Q: What does PBE+D3(BJ) give for a sheet of HfZrTi2Se8 (P2/m) (2 layers) (remark: doubtful)?
A: The density of states within about 0.2 eV of the Fermi level is 0.168 states/eV per atom.

Task: estimate the GGA-PBEsol result for a CeIr2P2(100) slab (P4/nmm) (t_film = 6.2 Å).
Answer: density of states within about 0.2 eV of the Fermi level 1.513 states/eV per atom

Task: estimate the GGA-PBE result for a RuNiAl3(100) slab (I4mm) (t_film = 6.1 Å).
Answer: density of states within about 0.2 eV of the Fermi level 0.495 states/eV per atom

Q: What does PBE+D3(BJ) give for a 2D slab of PdAs2 (palladium diarsenide) (I4/mmm) (3-layer stack) (remark: doubtful)?
A: The density of states within about 0.2 eV of the Fermi level is 0.409 states/eV per atom.

Task: estimate the r²SCAN result for a WNb(010) slab (Cmmm) (t_film = 9.1 Å).
Answer: density of states within about 0.2 eV of the Fermi level 0.788 states/eV per atom

Task: estimate the LDA result for a gamma-titanium monoaluminide(110) slab (t_film = 6.0 Å).
Answer: density of states within about 0.2 eV of the Fermi level 1.285 states/eV per atom

Q: What does GGA-PBE give for a WMoSi4(100) slab (Cmmm) (t_film = 9.1 Å)?
A: The density of states within about 0.2 eV of the Fermi level is 0.479 states/eV per atom.

Task: estimate the GGA-PBE result for an InTiAs2(11-20) slab (P3m1) (t_film = 8.4 Å).
Answer: density of states within about 0.2 eV of the Fermi level 0.635 states/eV per atom, spin polarisation near the Fermi level 10.96 % and largest spin moment on one atom 0.178 μB

Q: What does GGA-PBEsol give for B2 LuAu?
A: The density of states within about 0.2 eV of the Fermi level is 0.482 states/eV per atom and the mean Fermi velocity is 7.204 10⁵ m/s.

Task: estimate the LDA result for MnP-type chromium(III) phosphide.
Answer: density of states within about 0.2 eV of the Fermi level 0.812 states/eV per atom

Q: What does PBE+D3(BJ) give for an Au3In(100) slab (Pmmn) (t_film = 9.4 Å)?
A: The density of states within about 0.2 eV of the Fermi level is 0.411 states/eV per atom.

Task: estimate the rev-vdW-DF2 result for the (001) surface of RuIr (Pmmn) (9.5 Å film).
Answer: density of states within about 0.2 eV of the Fermi level 1.409 states/eV per atom